| Crystal | Space group | System | Theory | Result |
|---|---|---|---|---|
| FeMn3Sc2 | P63/mmc, no. 194 | Mg_Sc, on 1 of 12 sublattice sites | DFT (PBEsol) | density of states within about 0.4 eV of the Fermi level 1.122 states/eV per atom; spin polarisation near the Fermi level 3.29 %; net spin moment of the cell 8.659 μB; largest spin moment on one atom 1.033 μB |
| Nb8AsP7 | Cmm2 | - | r2SCAN meta-GGA | density of states within about 0.4 eV of the Fermi level 0.240 states/eV per atom |
| TiRh3 | Pm-3m | Mg substituting for Rh, 1 in 24 | DFT (PBEsol) | density of states within about 0.4 eV of the Fermi level 0.888 states/eV per atom |
| Al4Cu3Ti7 | P4mm, no. 99 | - | DFT-LDA | density of states within about 0.4 eV of the Fermi level 0.917 states/eV per atom |
| AlIn3N3P | P3m1, no. 156 | O_N (next to 1 Al), on 1 of 12 sublattice sites | HSE06 hybrid DFT | density of states within about 0.4 eV of the Fermi level 0.067 states/eV per atom |
| ZnNiCoTi | I-4m2, no. 119 | Cu_Co, on 1 of 8 sublattice sites | DFT (PBEsol) | density of states within about 0.4 eV of the Fermi level 0.595 states/eV per atom |
| Mo2W3Nb2 | R-3m, no. 166 | neutral Mo_Nb, 28 atoms/cell | DFT (PBEsol) | density of states within about 0.4 eV of the Fermi level 0.465 states/eV per atom |
| AlFeMnMoV | R3m, no. 160 | - | SCAN+rVV10 | density of states within about 0.4 eV of the Fermi level 0.552 states/eV per atom |
| VMnTlBr6 | P312, no. 149 | neutral vanadium self-interstitial, 27 atoms/cell | DFT (PBEsol) | density of states within about 0.4 eV of the Fermi level 0.394 states/eV per atom; spin polarisation near the Fermi level 97.53 %; net spin moment of the cell 26 μB; largest spin moment on one atom 4.436 μB |
| TaCo2LaBa2O8 | P4/mmm, no. 123 | neutral Vac_Ba, 28 atoms/cell | r2SCAN meta-GGA | density of states within about 0.4 eV of the Fermi level 0.264 states/eV per atom; spin polarisation near the Fermi level -61.67 %; net spin moment of the cell 12.23 μB; largest spin moment on one atom 2.667 μB |
| diamond-cubic Ge | Fd-3m, no. 227 | Nb_Ge, on 1 of 32 sublattice sites | DFT (PBEsol) | density of states within about 0.4 eV of the Fermi level 0.198 states/eV per atom |
| GaY8Se4S3 | R-3m, no. 166 | - | DFT (PBEsol) | density of states within about 0.4 eV of the Fermi level 0.361 states/eV per atom; shear modulus (Hill average) 49.98 GPa; Young's modulus (Hill average) 125.5 GPa; elastic constant C11 149.2 GPa; elastic constant C12 43.98 GPa; elastic constant C13 63.70 GPa |
| Co7Hf4Ge6 | Im-3m, no. 229 | Ta_Hf, on 1 of 8 sublattice sites | r2SCAN+SOC | density of states within about 0.4 eV of the Fermi level 0.540 states/eV per atom |
| NiRu3Sc2 | R-3m, no. 166 | Hf_Sc, on 1 of 8 sublattice sites | HSE06 hybrid DFT | density of states within about 0.4 eV of the Fermi level 0.489 states/eV per atom |
| NiPt14V | P4/mmm, no. 123 | neutral Va_Pt (site 5 of 5), 32 atoms/cell | r2SCAN+rVV10 | density of states within about 0.4 eV of the Fermi level 1.088 states/eV per atom; spin polarisation near the Fermi level 4.45 %; net spin moment of the cell 5.306 μB; largest spin moment on one atom 1.215 μB |
| MnInCu2Se4 | I-42m, no. 121 | Ga_In, on 1 of 4 sublattice sites | r2SCAN meta-GGA | density of states within about 0.4 eV of the Fermi level 0.401 states/eV per atom; spin polarisation near the Fermi level 58.45 %; net spin moment of the cell 16 μB; largest spin moment on one atom 4.242 μB |
| Ga3NPSb | C2, no. 5 | Te_Sb, on 1 of 5 sublattice sites | mTASK | density of states within about 0.4 eV of the Fermi level 0.107 states/eV per atom |
| Ru3Ta | P63/mmc, no. 194 | neutral Vac_Ru, 24 atoms/cell | r2SCAN meta-GGA | density of states within about 0.4 eV of the Fermi level 1.050 states/eV per atom |
| AlCoGe | P4/nmm, no. 129 | Sn_Ge, on 1 of 8 sublattice sites | DFT (PBEsol) | density of states within about 0.4 eV of the Fermi level 0.474 states/eV per atom; spin polarisation near the Fermi level 12.38 %; net spin moment of the cell 3.392 μB; largest spin moment on one atom 0.468 μB |
| Ga4Cu3PdY2 | C222, no. 21 | Si_Ga (site 3 of 3), on 1 of 12 sublattice sites | r2SCAN+D3(BJ)-ATM+SOC | density of states within about 0.4 eV of the Fermi level 0.450 states/eV per atom |
| Zr6ON3 | R3 | - | DFT (PBEsol) | density of states within about 0.4 eV of the Fermi level 0.431 states/eV per atom; energy of mixing from Zr3O2 and Zr3N2 in the R-3c structure -15.26 meV/atom |
| VLiF4 | Cmmm, no. 65 | neutral F_i, 24 atoms/cell | r2SCAN meta-GGA | density of states within about 0.4 eV of the Fermi level 0.226 states/eV per atom; spin polarisation near the Fermi level 100 %; net spin moment of the cell 7 μB; largest spin moment on one atom 1.721 μB |
| Ti3Si2 | P4/mbm, no. 127 | - | vdW-DF-cx | density of states within about 0.4 eV of the Fermi level 0.810 states/eV per atom |
| Nb2ZrHfSi2 | I4mm, no. 107 | Bi_Si (next to 4 Hf, 4 Nb and 1 Zr), on 1 of 10 sublattice sites | DFT (PBEsol) | density of states within about 0.4 eV of the Fermi level 0.465 states/eV per atom |